Crystal & System & Method & Remark & Core-level C 1s binding-energy shift (relative to C bonded to 2 H, N and C in gaseous Hf(NEt2)4, a mean over 8 such atoms) [eV] \\
\hline
hydroxylated monoclinic HfO2(-111) surface (2.3 terminal OH/nm², 2.3 bridging OH/nm²) & C atom (bonded to 2 H, N and C; one of 8 alike) of intact adsorbed Hf(NEt2)4, adsorption density 0.57 nm⁻² & PBEsol ΔSCF on r²SCAN+rVV10 geometries & not checked against measurements; at best metastable, as a reacted form is lower & -0.48 \\